crystal & case & method & remark & result \\
\hline
otherwise H-covered Si(001)-2×1 & band of the antisymmetric Si-H stretch of SiH3 bonded to Si (2 modes per cell) at the reacting site after the step SiH3CH3(g) → SiH3* + CH3* (at the two atoms of one dimer (bare Si and bare Si)), 2.4 nm² cell & r²SCAN+rVV10 & the product may have lower forms & harmonic wavenumber (intensity-weighted mean) 2206 cm-1; anharmonic wavenumber (Morse estimate) 2129 cm-1; harmonic wavenumber with D in place of H 1593 cm-1 \\
gallium nitride & Mn–Ge complex (Mn$_\text{Ga}$–Ge$_\text{Ga}$), charge +1, spin 2, about C1 symmetry, nucleus: Ge with 4 N at 1.85 to 1.89 Å, part of the defect, 3.24 Å from the atom with the most spin & HSE06 & the isotropic part lacks core polarization & principal ⁷³Ge hyperfine value (smallest in size) -1.67 MHz; principal ⁷³Ge hyperfine value (middle in size) -1.80 MHz; principal ⁷³Ge hyperfine value (largest in size) -2.06 MHz \\
a-In-Zn-O (cation ratio In:Zn = 2:1) & Zn atom (bonded to 4 O; to 5 O without the defect; 2.45 Å from the defect) at interstitial H (charge -1; as H on metal; nearest metals Zn at 1.7 Å, In at 2.0 Å, Zn at 2.5 Å, In at 3.1 Å and In at 3.3 Å) & r2SCAN & such values missed their lab check; a learned potential made the glass; usually not the lowest form at this charge; includes a lasting rearrangement of the glass & quadrupole coupling C_Q of ⁶⁷Zn -33.1 MHz; field-gradient asymmetry η 0.17 \\
gaseous Sc(MeCp)3 & name: tris(methylcyclopentadienyl)scandium & G0W0@ωB97X-D3(BJ)//ωB97X-D3(BJ) & not checked against measurements & binding energy of occupied level 19 (counted from the highest, with levels of like energy grouped) 22.1 eV; binding energy of occupied level 20 (counted from the highest, with levels of like energy grouped) 23.6 eV; binding energy of occupied level 21 (counted from the highest, with levels of like energy grouped) 26.5 eV; binding energy of occupied level 22 (counted from the highest, with levels of like energy grouped) 37.7 eV \\
interstitial carbon close to the interface of Al$_2$O$_3$ with the (0001) face of 4H-SiC & Al$_2$O$_3$/4H-SiC(000-1) C-face interface 2, 0.6 Å into the amorphous Al$_2$O$_3$, neighbours 1 C, 1 O at q = +2 and 1 Al, 1 C, 1 O at q = -4 & HSE06 & one site in one model; one charge is only metastable; includes a wider rearrangement of the stack; this method missed its lab check & transition level above valence band of amorphous Al2O3 (+1/0) 0.80 eV; transition level below conduction band of amorphous Al2O3 (+1/0) 4.64 eV \\
cubic boron nitride & N-on-B antisite, 0 charge state, C_3v configuration & r2SCAN & - & mean distance from N to 3 N neighbours (for the defect's N) 1.440 Å; net spin moment 0 μB \\
Br at the coincidence interface of Cu(111) with β-Si3N4(0001) & most stable interstitial site, one solute atom per 0.50 nm², matched at 9:1 surface cells, rotated by 0°, Si3N4 strained by -0.3% and -0.3% & r2SCAN & not checked against measurements; an idealized interface, with no sites tried inside the Si3N4 & segregation energy from a substitutional site in bulk Cu (negative if bound) 0.07 eV \\
amorphous phase of InGaZnO$_4$ (3 K/ps quench) & O atom (bonded to 2 Ga and 1 Zn; 3.95 Å from the defect) at an O vacancy (charge 0; the missing O was bonded to 2 In and 2 Zn; nearest metals In at 1.9 Å, In at 1.9 Å, Zn at 2.2 Å, Zn at 2.3 Å and Ga at 3.4 Å) & r2SCAN & such values missed their lab check; a learned potential made the glass & quadrupole coupling C_Q of ¹⁷O 4.93 MHz; field-gradient asymmetry η 0.42 \\
amorphous HfO$_2$ with 6.7 OH groups/nm² & C atom (in a molecule with no bond to the surface; bonded to O and Mo; one of 6 alike) of intact adsorbed Mo(CO)6, coverage 0.84 × 10¹⁴ cm⁻² & PBEsol ΔSCF on r²SCAN+rVV10 geometries & its lab check passed, but had no case like this; one small patch, and a learned potential made the glass; less sure, as electrons probably drifted into a level that the hole pulls down & core-level C 1s binding energy (from the vacuum level of the adsorbate-free surface, calibrated to one measured line) 292.48 eV \\
amorphous SiBCN network in which 8% of the atoms are hydrogen (simulation cell Si₂₈B₂₄N₅₄C₈H₁₀) & reaction B-N + HBr → B-Br + H-N of one molecule with one B-N bond, for a typical B–N bond of 1.43 Å, with 2 N and 1 C neighbors on the attacked B and 2 B and 1 Si on the leaving N, whose other bonds make angles of 107° and 120° with this bond & transition-state theory on r²SCAN+rVV10 & not checked against measurements; the glass is a bond-switching model; the highest of 2 saddles; the attacked bond doesn't fully break; no tunnelling or back reaction & log10 of the prefactor in s⁻¹ (including the zero-point term, 25 °C) 12.0; log10 of the prefactor in s⁻¹ (including the zero-point term, 400 °C) 11.8; log10 of the prefactor in s⁻¹ (including the zero-point term, 900 °C) 11.8 \\
SiH3SiH2 adsorbed on Si-terminated tetragonal MoSi2(112) precovered with 3.6 (Cp) per nm² & 1.65 nm² of surface per periodic cell & RPBE//rev-vdW-DF2 & the same calculation in rev-vdW-DF2 missed its lab check on clean surfaces; the search may have missed a lower arrangement of the layer; the clean surface's cell may differ in width & change in adsorption energy from the clean surface (positive if weaker) 1.65 eV \\
aluminum nitride & vacancy–Y complex (V$_\text{N}$–Y$_\text{Al}$), lowest-energy configuration for each charge state & HSE06 & the spin is unsure; not checked against measurements & lowest principal value of the elastic dipole (positive if it expands the crystal) (charge -1, Fermi level at the valence band top) 7.0 eV; middle principal value of the elastic dipole (positive if it expands the crystal) (charge -1, Fermi level at the valence band top) 18.1 eV; highest principal value of the elastic dipole (positive if it expands the crystal) (charge -1, Fermi level at the valence band top) 21.9 eV \\